Calculated properties

Formula; Symmetry; Case; Functional; Remark; Surface formation energy [J/m2]
MoSi2-type CuHf₂(001); No. 139; 16.8 Å film; DFT-PBEsol; doubtful: it includes the strain energy of another functional's geometry; 2.8